Calculated properties

We ran PBE on CsCl-type ZrIr and found that its magnetization M is 0.0 μB/atom.
When a (001)-oriented Nb₂O₄BrCl surface in P1̄, no. 2 is calculated with r2SCAN+rVV10, the ionisation potential from a semi-local functional is 7.53 eV and the semilocal EA is 5.60 eV.
We ran r2SCAN+rVV10 on a (001)-oriented CdAlI₄ surface in P1̄, no. 2 and found that its ionisation potential from a semi-local functional is 6.07 eV and its semilocal EA is 3.25 eV.
We ran r2SCAN+rVV10 on LaCrSe₃ in Pnma, no. 62 and found that its E_f is -1.6 eV atom⁻¹.
When the (010) surface of BaGa in Cmcm is calculated with PBE, the E_surf is 0.3 J/m^2.
We ran r2SCAN+U on cubic perovskite SrCoO₃ and found that its E_f is -1.9 eV atom⁻¹.
When 3C-SiC, doped with 10^19.2 cm⁻³ Al, grown at 1600 °C with anion share 1 is calculated with VASP (PBEsol with hybrid band edges), the log10 of the free hole concentration p in cm⁻³ is 19.08, the acceptor ionization energy is 0.0839 eV and the thermodynamic supersaturation is -0.141 eV.
We ran HSE06 on RaUO₄ in P1̄, no. 2 and found that its calculated Eg^dir is 3.97 eV.
When zirconium in aluminum at +0.5 GPa and 520 °C is calculated with PBEsol barriers and modes in the five-frequency model (remark: positive pressure is hydrostatic tension), the log10 of the solute diffusion coefficient in cm²/s is -13.52.
We ran r2SCAN+rVV10 on ZrSnS3 in Pnma and found that its magnetization M is 0.0 μB/atom.
We ran r2SCAN+rVV10 on Gd₂SnI₂ in P3̄m1, no. 164 and found that its magnetization M is 0.0 μB/atom.
As measured, BiCu3S3 (P212121) has a band gap of 1.2 eV (wittichenite). When BiCu3S3 in P212121 is calculated with HSE06, the calculated VBM–CBM gap is 1.6 eV.